Computed values

4H-SiC, Si-on-C antisite (SiC), 4H host, S = 1/2 center on the quasi-cubic carbon lattice site, net charge +1, near-C1 geometry by DD-PBE0 on HSE06 geometries => N↑ − N↓ summed over all C atoms 0.53 electrons, N↑ − N↓ summed over all Si atoms 0.47 electrons
diamond (C), substitutional Cu (CuC), charge state 0, total spin 3/2, approximate point group Td (-43m) by hybrid DFT (HSE06) => N↑ − N↓ summed over all C atoms 2.29 electrons, N↑ − N↓ summed over all Cu atoms 0.71 electrons